formula  symmetry  case  theory  remark  result
amorphous Ga-Zn-O with Ga:Zn = 1:1  -  O atom (bonded to 2 Ga and 1 Zn; 3.62 Å from the defect) at an O vacancy (charge +2; the missing O was bonded to 2 Ga and 2 Zn; nearest metals Ga at 2.5 Å, Zn at 2.6 Å, Zn at 3.0 Å, Ga at 3.1 Å and Zn at 3.1 Å)  LAK on r2SCAN geometries  such values missed their lab check; a learned potential made the glass  quadrupole coupling C_Q of ¹⁷O 6.43 MHz
platinum silicide  Pnma  random distribution of Pt on the Si sublattice, 6% of Si sites, equivalent to 3.0 per 100 total lattice sites  GGA-PBEsol  the perfect host distorts too  typical distance from Si to the nearest Si 2.82 Å; typical distance from Si to the nearest Pt 2.41 Å; typical distance from Pt to the nearest Pt 2.81 Å
acetic acid adsorbed on bare monoclinic HfO2(-111)  -  coverage 0.76 per nm², reacted: split into C2H3O2 (on Hf) and H (on O), 1 O-H bond opened  ωB97M-V//r2SCAN+rVV10  other products may be lower  reactive adsorption energy from the gas (negative if exothermic) -3.10 eV
amorphous SiO2 with 4.1 Si-CH3 per nm²  -  O atom (in a molecule with no bond to the surface; bonded to C) of intact adsorbed benzaldehyde, coverage 0.69 per nm²  r2SCAN on r2SCAN+rVV10 geometries  one small patch, and a learned potential made the glass; at best metastable, as a reacted form is lower  Bader charge of O (ground state) -1.14 e; Bader charge of O (with the core hole, counting its charge) -0.68 e; adsorbate's gain of Bader electrons with the core hole (which overstates the charge transfer) 0.08
AB-type thermal ALD process for Ir on Ir(111) (A = Ir(C2H4)2(acac), B = HCOOH)  -  doses: 10 Pa for 2 s then 100 Pa for 10 s, with 5 s purges, acac: acetylacetonate  a mean-field microkinetic model on optB88-vdW//rev-vdW-DF2 (worse than guessing on published processes)  this model missed its lab check; the model has no sink for the precursor's carbon, so any that stays limits growth; unlimited, CVD-like growth from an endless supply of gas, with solid C favoured  net Ir growth per cycle (400 °C) 3.7 atoms/nm²
otherwise H-covered Si(110)  -  reaction Ge2H6(g) → GeH3* + GeH3* (dissociative adsorption) at two bonded surface atoms (bare Si and bare Si), 1.25 nm² cell  HSE06-D3(BJ)//r2SCAN+rVV10 with a CCSD(T) cluster correction  not checked against measurements  adsorption energy before reaction (negative if bound) -0.51 eV
Al(CH3)Cl* dissociation into AlCl* and CH3* on Co(0001)  -  -  harmonic transition-state theory on rev-vdW-DF2  this method missed its lab check on barriers; no saddle, as the path falls straight to the products  log10 of the forward rate constant in s⁻¹ (200 °C) 9.9; log10 of the forward rate constant in s⁻¹ (300 °C) 10.2; log10 of the forward rate constant in s⁻¹ (400 °C) 10.4; log10 of the backward rate constant in s⁻¹ (300 °C, per site at unit coverages) 9.1
amorphous In-Ga-Zn-O (In:Ga:Zn = 1:1:2)  -  O atom (bonded to 1 In, 1 Ga and 1 Zn; 3.10 Å from the defect) at an O vacancy (charge +2; the missing O was bonded to 2 In and 2 Zn; nearest metals In at 2.0 Å, Zn at 2.4 Å, In at 2.5 Å, Zn at 3.2 Å and Zn at 3.3 Å)  r²SCAN  not checked against measurements; a learned potential made the glass; includes a lasting rearrangement of the glass; without the cell's charged background, about 0.2 eV higher per unit of positive charge; with the core hole its sign may differ  initial-state O 1s binding-energy shift (relative to its element's mean in the defect-free film) -0.06 eV; initial-state O 1s binding-energy shift (relative to the same atom without the defect) 0.16 eV
clean (0001) surface of Ru  -  reaction C5H5* + H* → CpH (ligand's removal by adsorbed hydrogen; following CpH → C5H5* + H*), lateral cell area of 1.01 nm²  transition-state theory on RPBE//r2SCAN+rVV10  not checked against measurements; the products lie above the transition state  log10 of the rate constant of crossing the barrier in s⁻¹ (100 °C) 2.6; log10 of the rate constant of crossing the barrier in s⁻¹ (200 °C) 4.8; log10 of the rate constant of crossing the barrier in s⁻¹ (300 °C) 6.3; log10 of the rate constant of crossing the barrier in s⁻¹ (400 °C) 7.3
the aqueous cleavage of the B-O bond of BF2-OSi(OH)3 (a cluster model of borosilicate glass) by water  -  3 further explicit waters, in pure water, associative path  ωB97M-V/SMD//B3LYP-D4  this method missed its lab check  Gibbs energy of the reactant complex relative to the separated reactants (25 °C) 7.2 kJ/mol; Gibbs energy of the first intermediate relative to the separated reactants (adduct, 25 °C) -36.8 kJ/mol; Gibbs energy of the second transition state relative to the separated reactants (3 H transfers, 25 °C) -12.9 kJ/mol; Gibbs energy of the second intermediate relative to the separated reactants (adduct, 25 °C) -13.6 kJ/mol; Gibbs energy of the third transition state relative to the separated reactants (B-O breaks, 25 °C) 6.6 kJ/mol; Gibbs energy of the product complex relative to the separated reactants (25 °C) -21.9 kJ/mol
tungsten disilicide  -  [1-11] step on the (110) surface, C11b structure, unreconstructed, one layer high, from the vicinal (2 1 -1) surface with terraces 5.9 Å wide, second lowest-energy edge termination in PBEsol at midway chemical potentials, whose least coordinated atom is Si with 5 neighbours, with 1 more Si atom per period than the crystal and its terraces would have  r2SCAN+rVV10 on rescaled PBEsol geometries  this method missed its lab check  step formation energy per period (chemical potentials midway between the pure elements' limits) 604 meV; step formation energy per length (chemical potentials midway between the pure elements' limits) 134.0 meV/Å; step formation energy per period (W-rich, at pure W's chemical potential) 851 meV; step formation energy per period (Si-rich, at pure Si's chemical potential) 358 meV
[MoO2(C3H5O3)(OH)(H2O)] (solvent: water)  -  distorted octahedral, singlet, ligand bound by 1 alcohol O and 1 carboxyl O, protonated at carboxyl O; ligand, in any protonation state: L-lactate  B3LYP-D4/C-PCM with no outer waters  -  bond length from Mo to the ligand's alcohol O 1.933 Å; bond length from Mo to the ligand's carboxyl O 2.375 Å; bond length from Mo to oxo 1.709 Å; bond length from Mo to hydroxide 1.919 Å; bond length from Mo to water 2.427 Å
bare Cu(111)  -  reaction HfCl4 → HfCl3* + Cl* at a full inhibitor layer of pyrrole (bound by pyrrole → C4H4N* + ½ H2; 4.0 per nm²), less one molecule per cell,, 1.48 nm² cell, gas at 10 Pa  transition-state theory on optB88-vdW//r2SCAN+rVV10  not checked against measurements; an unconfirmed saddle; the inhibitors move aside, over an unknown barrier; the product can fall back, so it assumes a further step that takes 1 s; with estimated vibrations  log10 of the net rate per site in s⁻¹, ignoring competing reactions (150 °C) -5.1; log10 of the net rate per site in s⁻¹, ignoring competing reactions (250 °C) -3.9; log10 of the net rate per site in s⁻¹, ignoring competing reactions (350 °C) -3.2
polar orthorhombic (Pca21) HfO2 with Al on 6.25% of the cation sites and compensating vacancies on 1.56% of the O sites  -  (111) film at -1% biaxial strain, one quasi-random Hf30Al2O63 cell, single domain, axis 1 the long one and 3 along the polarization as counted from fluorite  DFT-LDA  not checked against measurements  elastic constant C44 81 GPa; elastic constant C55 75 GPa; elastic constant C66 115 GPa
amorphous InGaZnO4 generated with a cooling rate of 3 K/ps  -  O atom (bonded to 2 In and 2 Zn; 3.84 Å from the defect) at interstitial H (charge +1; as a hydroxyl; nearest metals Ga at 2.3 Å, Ga at 2.7 Å, In at 2.8 Å, Zn at 2.9 Å and In at 3.0 Å)  HSE06 on r2SCAN geometries  such values missed their lab check; a learned potential made the glass; includes a lasting rearrangement of the glass  quadrupole coupling C_Q of ¹⁷O 2.46 MHz
bare Ru(0001) versus amorphous Si3N4 with 4.3 NH2 and 4.3 NH per nm²  -  initial uptake of tricarbonyl(2,3-dimethylbutadiene)ruthenium after the inhibitor (dimethylamino)trimethylsilane (100 Pa; a full layer wherever it stays), precursor at 10 Pa  transition-state theory on r2SCAN+rVV10 (no better than guessing on published processes)  this method missed its lab check on sticking probabilities; first steps on ideal surfaces, not a film's selectivity; one patch of a glass that a learned potential made; the slab has a lower form; this approach missed its lab check on selectivity; uptake on Ru(0001) is rough  log10 of the uptake rate on Ru(0001) over that on Si3N4 (150 °C) 2.9; log10 of the uptake rate on Ru(0001) over that on Si3N4 (250 °C) 1.8; log10 of the uptake rate on Ru(0001) over that on Si3N4 (350 °C) 1.2